* C54-TiSi2(111) surface step SiH3Cl(a) → SiH3(a) + Cl(a) (Si-terminated, 10.3 CH3/nm² preadsorbed), 1.36 nm² cell: rev-vdW-DF2 (remark: this method missed its lab check on clean surfaces' barriers; the layer has a lower arrangement that the search missed; the surface itself rearranges; counts from the reactant's rearranged layer; the top may be too high, as its layer is in a higher form than the reactant's; may include a further rebuilding of the surface; the barrier may be too low, as DFT didn't follow the whole path) energy of the activated complex relative to the reactant in the gas phase 2.17 eV
* InGaZnO4 (R3m) with Se on 1.56% of the O sites (7.7×10²⁰ cm⁻³), crystal with Ga and Zn in separate layers, periodic array of neutral dopants, site beside 1 Ga and 3 Zn, at the undoped r2SCAN lattice, site symmetry 3m, no spin-orbit coupling: DFT-r2SCAN (remark: not checked against measurements; another form is close in energy, and other methods may prefer it) conduction-band shift ΔE_c relative to the undoped crystal, aligned at the host cores 0.050 eV, CBM spectral weight 98 %, proportion of the CBM wavefunction residing on Se 0.7 %